Within MS-B86bl, RbCuGaF6 (#149) is found to have a spin polarization near the Fermi level of -100 % and a largest local magnetic moment (spin contribution) of 0.776 μ_B.